compound	symmetry	case	method	result
orthorhombic In3Ir2TiZr2	Amm2, no. 38	(010) surface, 6.4 Å thick film	PBEsol+DMFT	largest lasting magnetic moment of any d shell in the paramagnetic regime 0.141 μB; max. instantaneous d moment 1.557 μB; quasi-particle mass in units of the bare band mass 1.041
tetragonal Al2Co3Ga	P4/mmm, no. 123	(110) surface, 4.0 Å thick film	PBEsol+DMFT	largest lasting magnetic moment of any d shell in the paramagnetic regime 0.600 μB; max. instantaneous d moment 1.465 μB; quasi-particle mass in units of the bare band mass 2.110
triclinic MnNa2O7P2	P-1, no. 2	magnesium substitutional on sodium (5-fold site), 1 of 8 replaced	PBEsol+DMFT	largest lasting magnetic moment of any d shell in the paramagnetic regime 4.884 μB; max. instantaneous d moment 4.895 μB
rhombohedral B2MnO6Sn	R-3, no. 148	neutral hydrogen at an interstitial site, 40-atom supercell	PBEsol+DMFT	largest lasting magnetic moment of any d shell in the paramagnetic regime 4.863 μB; max. instantaneous d moment 4.876 μB
FeNi4Zn3	P4/mmm	-	PBEsol+DMFT	largest lasting magnetic moment of any d shell in the paramagnetic regime 2.415 μB; max. instantaneous d moment 2.679 μB
tetragonal In5Ti2	P4/mbm, no. 127	-	PBEsol+DMFT	largest lasting magnetic moment of any d shell in the paramagnetic regime 0.411 μB; max. instantaneous d moment 1.704 μB; quasi-particle mass in units of the bare band mass 1.389
tetragonal C8MoSi7	I-4m2, no. 119	-	PBEsol+DMFT	largest lasting magnetic moment of any d shell in the paramagnetic regime 1.352 μB; max. instantaneous d moment 2.085 μB
rock-salt InAs	Fm-3m	Mo substituting for In, 1 in 16	PBEsol+DMFT	largest lasting magnetic moment of any d shell in the paramagnetic regime 0.180 μB; max. instantaneous d moment 1.849 μB